According to HSE06@PBE, HAuO2 [Pmn21] has a theoretical smallest direct gap of 3.466 eV.
Measurements on GeO2 (rutile, P42/mnm) find a band gap of 4.68 eV. At the WC level, GeO2 [P63/mmc] shows a theoretical smallest direct gap of 2.054 eV.
According to DFT-PBEsol, tetragonal YInN2 (yttrium indium nitride) [#129] ((001) plane strained biaxially by +1.5%, remaining dimensions unchanged) has a theoretical smallest direct gap of 0.735 eV.
According to DFT (LDA), orthorhombic Mo3WS8 (molybdenum tungsten sulfide) [#44] ((010) plane strained biaxially by +1.5%, remaining dimensions unchanged) has a theoretical smallest direct gap of 1.319 eV.
According to r2SCAN0, orthorhombic Sc2InAlN4 (scandium indium aluminum nitride) [#47] (ε_biax = +1.5% in the (001) plane) has a theoretical smallest direct gap of 3.057 eV.
Measurements on unstrained TiO2 (rutile, P42/mnm) find a smallest direct gap of 3.2 eV. At the LDA+U level, rutile (titanium dioxide) ((100) plane strained biaxially by +2.4%, remaining dimensions unchanged) shows a theoretical smallest direct gap of 1.987 eV.
According to PBE+D3(BJ), tetragonal Ba3Sn2 intermetallic [#96] (-1.5% axial strain in the [001] direction) has a theoretical smallest direct gap of 0.613 eV.
At the HSE06@PBE level, CsKBrI [P4mm] shows a theoretical smallest direct gap of 5.027 eV.